Computed values

Na2Fe(CO3)(PO4) in P21/m was studied in r2SCAN+U shifted to the HSE06 gap, where its refractive index at 589 nm (along b) equals 1.62, its refractive index at 589 nm (nearly perpendicular to the bc plane) equals 1.65 and its refractive index at 589 nm (at 5° from c) equals 1.76.
HgP2 in P-3m1 was studied in r2SCAN+rVV10 shifted to the HSE06 gap, where its refractive index at 589 nm (across c) equals 3.52 and its refractive index at 589 nm (along c) equals 3.18.
Tl4SnS3 in P4/ncc was studied in r2SCAN+rVV10 shifted to the HSE06 gap, where its refractive index at 589 nm (across c) equals 4.33 and its refractive index at 589 nm (along c) equals 3.96.
Within r2SCAN shifted to the HSE06 gap, Ac4CuO7 in C2/m is found to have a refractive index at 589 nm (at 66° from c) of 1.97, a refractive index at 589 nm (at 23° from a) of 2.05 and a refractive index at 589 nm (along b) of 2.63.
Within r2SCAN shifted to the HSE06 gap, KLiMnSe2 in I-4m2 is found to have a refractive index at 589 nm (across c) of 2.29 and a refractive index at 589 nm (along c) of 2.17.
BaCe2MnN4 in Cmcm was studied in r2SCAN shifted to the HSE06 gap, where its refractive index at 589 nm (along a) equals 3.53, its refractive index at 589 nm (along b) equals 3.64 and its refractive index at 589 nm (along c) equals 3.66.
ThNF in R-3m was studied in r2SCAN shifted to the HSE06 gap, where its refractive index at 589 nm (across c) equals 2.32 and its refractive index at 589 nm (along c) equals 2.22.
Within r2SCAN shifted to the HSE06 gap, CaYAgSe3 in Cmcm is found to have a refractive index at 589 nm (along a) of 2.86, a refractive index at 589 nm (along b) of 2.85 and a refractive index at 589 nm (along c) of 2.81.